DFT results

| compound | space group | system | theory | remark | result | expt. |
|---|---|---|---|---|---|---|
| 2H-MoTe2 | P63/mmc | +2.4% uniaxial strain along [1-100] | vdW-DF-cx | - | hole mass (harmonic mean over directions) 1.224 m_e; energy relative to the unstrained cell 5.429 meV/atom; uniaxial stress, positive in tension 2.751 GPa | - |
| CdZnGe4O10 | Amm2 | -1.6% biaxial strain in the (001) plane | GGA-PBEsol | - | mean electron mass 0.21 m_e | - |
| ordered Ge0.5SiSn0.5C | Cm, No. 8 | -2% uniaxial strain parallel to [001] | GGA-PBEsol | - | volume 15.0 Å³/atom | - |
| wolfram (W) | Im-3m, No. 229 | - | GFN1-xTB (tight binding) | - | longitudinal speed of sound in a polycrystal 5.135 km/s; transverse speed of sound in a polycrystal 2.807 km/s; elastic Debye temperature 361.7 K | longitudinal speed of sound 5180 m/s (298 K, annealed), transverse speed of sound 2879 m/s (bcc, polycrystal), Debye temperature 383 K (A2) |
| ordered TiSi0.5Ge0.5 | C2/m, No. 12 | - | PBE+SOC | - | density of states within about 0.2 eV of the Fermi level 0.533 states/eV per atom | - |
| CeAl4 | I4/mmm | - | GGA-PBEsol | doubtful | density of states within about 0.2 eV of the Fermi level 1.464 states/eV per atom; spin polarisation near the Fermi level 46.72 % | - |
| potassium zinc phosphide (KZnP) | P6_3/mmc, No. 194 | +2% (0001) biaxial strain, out-of-plane dimension fixed | revPBE | - | calculated band gap 0.71 eV | - |
| HgMoNSb | P3m1, No. 156 | - | MACE-MPA-0 (machine-learned potential) | - | shear modulus (Hill average) 13.97 GPa; Young's modulus (Hill average) 37.50 GPa; elastic constant C11 53.73 GPa; elastic constant C12 31.18 GPa; elastic constant C13 23.09 GPa; elastic constant C33 103.7 GPa | - |